bare Ru(0001), reaction Hf(MeCp)2Me(OMe) → C14H19HfO* + H* (by C-H scission; Hf(MeCp)2Me(OMe) = methoxo(methyl)bis(methylcyclopentadienyl)hafnium) at a full inhibitor layer of ethanol (bound by EtOH → C2H5O* + ½ H2; 5.7 per nm²), 1.57 nm² cell, gas at 10 Pa by transition-state theory on rev-vdW-DF2//r²SCAN+rVV10 (remark: not checked against measurements; an unconfirmed saddle; assumes that the H is carried off; with estimated vibrations) => base-10 logarithm of the per-site net rate in s⁻¹ at 150 °C, assuming no competing reactions -17.9, base-10 logarithm of the per-site net rate in s⁻¹ at 250 °C, assuming no competing reactions -15.3, base-10 logarithm of the per-site net rate in s⁻¹ at 350 °C, assuming no competing reactions -13.6
the gas-phase dissociative electron attachment e⁻ + GeH3(NHtBu) → GeH2(NHtBu) + H⁻ by ωB97M-V//ωB97X-D3(BJ) (remark: not checked against measurements) => thermodynamic threshold (T = 0 K) 2.61 eV
β-ZrF4 (100) surface, reaction Zr* + 4 F* + 2 CH4(g) → Zr vacancy + ZrF2(CH3)2(g) + 2 HF(g) at a top Zr atom (originally bonded to 6 F), 1.54 nm² surface cell by RPBE//r²SCAN+rVV10 (remark: r2SCAN+rVV10 missed its lab check on which materials etch) => net reaction energy per atom removed 5.40 eV
silicon (001) (clean, 2x1 reconstruction), band of the scissor of SiH2 bonded to C and Ge (one mode per cell) at the reacting site after the step SiH3CH3(g) → SiH2CH3* + H* (at the two atoms of one dimer (bare Si and bare Ge)), cell area 2.4 nm² by rev-vdW-DF2 (remark: not checked against measurements; the product may have lower forms) => IR band intensity per simulation cell (electric field along the surface normal) 2.8 km/mol
the gas-phase ion-pair formation e⁻ + CH3CF=CH2 → CH2=CF⁻ + CH3⁺ + e⁻, parent molecule: 2-fluoropropene by ωB97M-V//ωB97X-D3(BJ) (remark: not checked against measurements) => thermodynamic threshold (T = 0 K) 12.75 eV
amorphous InGaZnO4, O atom (bonded to 3 In and 1 Ga; 3.36 Å from the defect) at an O vacancy (charge +2; the missing O was bonded to 1 In, 1 Ga and 1 Zn; nearest metals In at 2.1 Å, Ga at 2.3 Å, Zn at 2.4 Å, In at 3.0 Å and In at 3.4 Å) by r2SCAN meta-GGA (remark: not checked against measurements; a learned potential made the glass; without the cell's charged background, about 0.2 eV higher per unit of positive charge; with the core hole its sign may differ) => initial-state chemical shift of the O 1s binding energy from its mean in the defect-free film 0.27 eV, ΔEB(O 1s, initial state) with respect to the same site in the defect-free cell 0.26 eV
clean TiN(100), hexafluoroacetylacetone (enol) adsorbed, 1.16 nm² supercell by RPBE//r²SCAN+rVV10 (remark: not checked against measurements) => molecular adsorption energy, E(surface + molecule) − E(surface) − E(molecule) -0.98 eV
gaseous BHBr, name: bromohydridoboron by ωB97X-D3(BJ) => distance between the boron and hydrogen atoms 1.193 angstrom, distance between the boron and bromine atoms 1.870 angstrom, bromine–boron–hydrogen angle 124 deg
surface formed by adsorbing 3.5 H per nm² on clean NiSi(010) (Miller indices in the Pnma cell whose shortest axis is b), reaction 1/2 H2(g) → H(surface), 1.13 nm² surface cell by RPBE//r²SCAN+rVV10 (remark: not checked against measurements; the starting surface has a lower form) => mean ΔE_rxn from zero up to this coverage -0.44 eV, mean ΔE_rxn from 0.9 nm⁻² up to this coverage -0.43 eV
clean Cu2O(111), surface Cu atom (bonded to O, and to Cl of the adsorbate; 0.6 Å below the adsorbate-free surface's top heavy atom) beside reacted HCl (split into Cl (on Cu) and H (on O)), adsorption density 0.81 nm⁻² by HSE06 ΔSCF on r²SCAN+rVV10 geometries (remark: its lab check passed, but had no case like this; another termination may be more stable; the surface is metastable, as it has a lower form; includes a rearrangement of the slab; other products may be lower; less sure for a transition metal in a compound) => Cu 2p3/2 binding energy shift relative to the substrate peak 0.20 eV
the gas-phase dissociation InMe2Cl⁺ → InMe2⁺ + Cl by ωB97M-V//ωB97X-D3(BJ) (remark: not checked against measurements) => ΔE_diss(0 K) 1.22 eV
dissociation of adsorbed AlFI2 into AlFI* and I* on Al-terminated Al3Ta(110) by RPBE//rev-vdW-DF2 (remark: this method puts whole depositions too far uphill) => surface reaction energy ΔE, each adsorbate in its own cell 0.36 eV
hydroxylated monoclinic HfO2(-111) surface with 2.3 terminal and 2.3 bridging OH groups per nm², reaction O-H* + HfCl4 → O-HfCl3* + HCl, 1.31 nm² supercell by optB88-vdW//r²SCAN+rVV10 (remark: not checked against measurements) => energy of the adsorbed products relative to the separated reactants -2.18 eV, ΔE, separated reactants → separated products -1.50 eV, energy required to desorb the gaseous product 0.68 eV
PbTiO3 with the perovskite structure, (001) film at +2% biaxial strain, space group Amm2, pseudocubic axes a ≤ b, single domain at 0 K and fixed strain by GGA-PBEsol (remark: the same calculation in r2SCAN+rVV10 missed its lab check; the cell is polar, so this may be a frozen ferroelectric's response) => average static dielectric constant 161, total (electronic + ionic) out-of-plane dielectric constant 121, static κ along the a axis 182, static permittivity in the b direction 182, static dielectric tensor component εcc 121
Si0.5Ge0.5(100)-(2×1), with one H on each dimer atom, C atom (bonded to H, C and N; one of 2 alike) of intact adsorbed 1,3-dimethylimidazol-2-ylidene, coverage 0.82 per nm² by r²SCAN ΔSCF on r²SCAN+rVV10 geometries (remark: not checked against measurements; one random arrangement of the alloy; at best metastable, as a reacted form is lower; a bond of the surface opens; less sure, as electrons probably drifted into a level that the hole pulls down) => core-level C 1s binding-energy shift (relative to C bonded to H, C and N in gaseous IMe) 0.77 eV, final-state (screening) part of the C 1s shift (relative to C bonded to H, C and N in gaseous IMe) -1.60 eV
the gas-phase dissociative ionization e⁻ + PtOCl → PtO + Cl⁺ + 2 e⁻ by PBE0-D3(BJ)//ωB97X-D3(BJ) (remark: not checked against measurements; a ground state's spin is unsure) => thermodynamic threshold (T = 0 K) 16.35 eV
gas-phase reaction MoO2Br2 + SiCl(OSiH3)3 → MoO(OSi(OSiH3)3)Br2Cl, second reactant: a molecular model of a chloride; surface modeled: silica by ωB97X-D3(BJ) => atomic charge of Mo in the first reactant from Hirshfeld population analysis 0.83 e, Si–Cl interatomic distance for the bond undergoing reaction in the second reactant 2.06 angstrom, Mayer bond order (MBO) of the reactive Si–Cl bond in the second reactant 1.12, second reactant's Hirshfeld charge on the reaction-site silicon atom 0.57 e
the reaction cyclo[CCCH(O)CHCHCH]* → CHCHCHCCCHO* on Mo(110) by harmonic transition-state theory on RPBE//rev-vdW-DF2 => lg(k_fwd/s⁻¹) at 200 °C 4.4, lg(k_fwd/s⁻¹) at 300 °C 6.0, lg(k_fwd/s⁻¹) at 400 °C 7.1, log10 of the reverse rate constant in s⁻¹ at 300 °C -1.6
the gas-phase dissociation Rh(iPr-amd)(CO)2 → Rh(iPr-amd)(CO) + CO, iPr-amd: N,N'-diisopropylacetamidinato by ωB97M-V//ωB97X-D3(BJ) (remark: not checked against measurements) => D_0 2.04 eV
amorphous In-Zn oxide (In:Zn = 1:5), O atom (bonded to 1 In and 3 Zn; 3.68 Å from the defect) at an O vacancy (charge +2; the missing O was bonded to 4 Zn; nearest metals Zn at 1.7 Å, Zn at 2.1 Å, Zn at 2.9 Å, Zn at 2.9 Å and Zn at 3.0 Å) by r2SCAN meta-GGA (remark: not checked against measurements; a learned potential made the glass; without the cell's charged background, about 0.2 eV higher per unit of positive charge; with the core hole its sign may differ) => initial-state chemical shift of the O 1s binding energy from its mean in the defect-free film 0.05 eV, ΔEB(O 1s, initial state) with respect to the same site in the defect-free cell -0.19 eV
rutile TiO2(110) fluorinated to 5.2 bridging and 5.2 terminal F atoms nm⁻², surface O atom (bonded to 3 Ti; 1.9 Å below the surface's top heavy atom; one of 12 alike) by r²SCAN ΔSCF on r²SCAN+rVV10 geometries (remark: its lab check passed, but had no case like this; one of several forms of this termination; the surface is metastable, as it has a lower form) => vacuum-referenced O 1s core-level binding energy calibrated against one experimental peak 537.47 eV, O 1s binding energy shift relative to the substrate peak 0.38 eV, initial-state contribution to the O 1s core-level shift relative to the substrate peak 0.13 eV, core-hole screening contribution to the O 1s BE shift relative to the substrate signal 0.25 eV
the gas-phase dissociative electron attachment e⁻ + MoO2 → MoO + O⁻ by B2GP-PLYP-D3(BJ)//ωB97X-D3(BJ) (remark: not checked against measurements) => thermodynamic threshold (T = 0 K) 5.27 eV
cobalt metal (Co) in Fm-3m, no. 225, freestanding 1.4-nm-thick (111)-oriented thin film, 7-layer slab by r²SCAN on rescaled PBEsol geometries => highest atom-resolved magnetic moment 1.92 μB, lowest signed atom-resolved magnetic moment (positive along the largest moment) 1.87 μB, net total of the atom-resolved magnetic moments (7-atom cell) 13.27 μB
aqueous-phase scission of the gallium–nitrogen bond in Ga(OH)2(H2O)-NHGa(OH)2(H2O) (a molecular model for GaN) by the Cl⁻ ion, pathway with the entering group first bound to the metal, at 1 M etchant with 3 more explicit waters by LC-ωPBE-D3(BJ)/SMD//B3LYP-D4 (remark: this method missed its lab check; in ωB97M-V/SMD it lies below a neighboring minimum, so is no barrier from that side; includes the metal's uptake of water; the metal may hold too few waters; forms with a further bridge, which can be much lower, were left out) => ΔG‡(TS1) vs. separated reactants (Ga–Cl formation + H transfer, 25 °C) 2.0 kJ mol⁻¹
CoH(PF3)3* → Co(PF3)3* + H* on Co/Si-terminated CoSi(100) by r²SCAN+rVV10//rev-vdW-DF2 (remark: this method puts whole depositions too far uphill; the energy of spin polarization is rev-vdW-DF2's; the slab's lower magnetic state isn't used) => surface reaction energy ΔE, each adsorbate in its own cell -0.09 eV
α-cristobalite SiO2(101) with 4.9 single silanols per nm², C atom (in a molecule with no bond to the surface; bonded to H, 2 C and Hf; one of 8 alike) of intact adsorbed Hf(MeCp)2Me(OMe), coverage 0.61 per nm² by r²SCAN+rVV10 => interatomic distance between bonded C and H atoms 1.08 angstrom, min. C-C bond distance 1.41 angstrom, longest C-C bond distance 1.42 angstrom, interatomic distance between bonded C and Hf atoms 2.48 angstrom, z − z(top heavy atom of the adsorbate-free surface) 3.4 angstrom
polar orthorhombic (Pca21) ZrO2 with Gd on 3.12% of the cation sites and Ta on 3.12% of the cation sites, stress-free, one quasi-random Zr30GdTaO64 cell, uniform polarization reversal through the tetragonal structure by HSE06 on r²SCAN+rVV10 geometries (remark: 4f levels left out) => calculated band gap (at the transition state) 5.49 eV
amorphous SiOCN network in which 11% of the atoms are hydrogen (simulation cell Si40O40N18C10H14), reaction Si-O + H2O → Si-OH + H-O of one molecule with one Si-O bond, lowest-lying among such bonds considered by rev-vdW-DF2 on r²SCAN+rVV10 geometries (remark: barely checked against measurements; the glass is a bond-switching model; probably about 0.2 eV too low, to judge by coupled cluster on molecules) => ETS (vs. free gas + empty glass) 0.36 eV
hydroxylated m-ZrO2(-111), bridging OH coverage 4.5 nm⁻², bis(ethylcyclopentadienyl)ruthenium adsorbed on a full inhibitor layer of (dimethylamino)trimethylsilane (bound by SiMe3(NMe2) + H* → SiC3H9* + C2H7N; 3.0 per nm²), supercell area 1.33 nm², p_gas = 10 Pa by transition-state theory on HSE06-D3(BJ)//r²SCAN+rVV10 (remark: not checked against measurements; with estimated vibrations) => log₁₀ of the equilibrium fractional surface coverage of the undissociated molecule at 250 °C, reactions excluded -8.9
the reaction HI* → H* + I* on Al-terminated θ-CuAl2(001) precovered with 10.9 F per nm², 1.46 nm² cell by RPBE//rev-vdW-DF2 (remark: the layer has a lower arrangement that the search missed; the surface itself rearranges; counts from the reactant's rearranged layer; the top may be too high, as its layer is in a higher form than the reactant's; the search may have missed a lower arrangement of the layer; may include a further rebuilding of the surface; only an estimate, as no saddle converged) => ΔETS relative to the clean surface (gas-phase reference for both) 0.38 eV
IrH2Cl⁺ → H⁺ + IrHCl in the gas phase by ωB97M-V//ωB97X-D3(BJ) (remark: not checked against measurements) => ΔE_diss(0 K) 7.37 eV
the gas-phase dissociation CCl3O → CCl3 + O, parent molecule: trichloromethoxy radical by ωB97M-V//ωB97X-D3(BJ) (remark: not checked against measurements) => D_0 3.69 eV